Calculations on CdHgSe2 (Pmn21, orthorhombic) with Stillinger-Weber (force field) yield a K_0 of 53 GPa.

With MACE-MPA-0 (machine-learned potential), we obtain for MnSnO4 (Cmmm) a K_0 of 165 GPa.

Calculations on NiRh2 (I4/mmm) with MACE-MPA-0 (machine-learned potential) yield a K_0 of 242 GPa.

With PET-OMat-S (machine-learned potential), we obtain for trigonal Te (P3121) a K_0 of 24 GPa. Measurements on Te (P3121) find a bulk modulus of 23 GPa (298 K, isothermal).

Calculations on GaAl2BAs4 (P3m1, trigonal) with SevenNet-0 (machine-learned potential) yield a K_0 of 67 GPa.

Calculations on TiWRu2 (P4/mmm, tetragonal) with MACE-MPA-0 (machine-learned potential) yield a K_0 of 279 GPa.

With PBE, we obtain for In2PN (P-4m2, tetragonal) a K_0 of 82 GPa.

With PET-OMAD-S (machine-learned potential), we obtain for GeTiCSn (P3m1, trigonal) a K_0 of 90 GPa.